## CaMgGe [P-62m, hexagonal], uniaxial [0001] strain of +2.4%, laterally clamped
r2SCAN meta-GGA results
mean nearest-neighbour distance: 2.900 Å
min. Mg–1NN distance: 2.777 Å
maximum distance from Mg to its first-shell neighbors: 3.537 Å

## Sc2CoRh3Sn2 [Fmmm], +3% uniaxial strain along [100], other dimensions held
r2SCAN meta-GGA results
mean nearest-neighbour distance: 2.788 Å
min. Rh–1NN distance: 2.788 Å
maximum distance from Rh to its first-shell neighbors: 3.035 Å

## Cu3GeTe2 [P63/mmc, hexagonal], cell parameters taken from Ni3GeTe2
r²SCAN+rVV10 results
mean nearest-neighbour distance: 2.503 Å
average distance from the Cu site to the atoms in its nearest-neighbour shell: 2.613 Å

## WMo2O8 [P-3m1, trigonal], (001) plane strained biaxially by +3%, remaining dimensions unchanged
rev-vdW-DF2 results
mean nearest-neighbour distance: 1.808 Å
min. W–1NN distance: 1.965 Å
maximum distance from W to its first-shell neighbors: 1.965 Å

## CaLa2Ni4Ga2 [C2/m, monoclinic], +1.5% [001]/[010] shear strain
r2SCAN meta-GGA results
mean nearest-neighbour distance: 2.568 Å
min. Ga–1NN distance: 2.370 Å
maximum distance from Ga to its first-shell neighbors: 2.540 Å

## cesium tellurium bromide (Cs2TeBr6) [Fm-3m, cubic], cell parameters taken from Cs2TeI6
HSE06 hybrid DFT results
mean nearest-neighbour distance: 3.055 Å
average distance from the Br site to the atoms in its nearest-neighbour shell: 2.715 Å

## MnRu3Co [I4mm, tetragonal], cell parameters taken from MnFe3Co
r2SCAN meta-GGA results
mean nearest-neighbour distance: 2.423 Å
Ru-site bond length averaged over the 8 nearest neighbours: 2.477 Å

## LaNi [Cmcm, orthorhombic], (001) plane strained biaxially by +2%, remaining dimensions unchanged
r2SCAN meta-GGA results
mean nearest-neighbour distance: 2.816 Å
min. La–1NN distance: 2.976 Å
maximum distance from La to its first-shell neighbors: 3.364 Å

## silicon tetrachloride (SiCl4) [I-43m, cubic], cell parameters taken from SiBr4
HSE06+D3 results
mean nearest-neighbour distance: 2.018 Å
average distance from the Cl site to the atoms in its nearest-neighbour shell: 2.018 Å

## W3Pd2 [I4/mmm], on the lattice of Nb3Pd2
r2SCAN meta-GGA results
mean nearest-neighbour distance: 2.791 Å
W-site bond length averaged over the 12 nearest neighbours: 2.872 Å

## BaLi4Sb2 [R-3m, rhombohedral], +4.5% [0001]/[11-20] shear strain
r2SCAN meta-GGA results
mean nearest-neighbour distance: 2.899 Å
min. Li–1NN distance: 2.765 Å
maximum distance from Li to its first-shell neighbors: 3.252 Å

## GdAgGe [P63/mmc, hexagonal], cell parameters taken from GdCuGe
DFT (PBEsol) results
mean nearest-neighbour distance: 2.633 Å
Ag-site bond length averaged over the 3 nearest neighbours: 2.421 Å